Calculated properties

Formula & Symmetry & Method & Remark & Mean electron effective mass [m_e] \\
\hline
RaAgSF & P4/nmm & r²SCAN & - & 0.31 \\
CdHg2S2Se & Cmc21, No. 36 & r²SCAN & doubtful: the gap is so narrow that the bands may be inverted & 0.04 \\
TiSnPtS6 & P3m1 & mBEEF & - & 1.01 \\
Ga2Al3As4P & R3m & PBEsol & doubtful & 0.34 \\
CdMg2S2O & Cm, No. 8 & r²SCAN & - & 0.26 \\
LiAgAl2Te2Se2 & C2, No. 5 & r²SCAN & - & 0.21 \\
K2SrSiO4 & I-42m, No. 121 & PBEsol+D3 & - & 0.46 \\
K2SnH6 & Fm-3m, No. 225 & LDA & - & 0.35 \\